{"formula": "a-SiO2 (4.1 OH/nm²)", "case": "C atom (in a molecule with no bond to the surface; bonded to 2 O and C) of intact adsorbed acetic acid, coverage 0.69 per nm²", "xc": "PBEsol ΔSCF on r2SCAN+rVV10 geometries", "remark": "not checked against measurements; one small patch, and a learned potential made the glass; the surface is metastable, as it has a lower form", "C 1s binding energy shift relative to C bonded to 2 O and C in gas-phase AcOH [eV]": -0.01}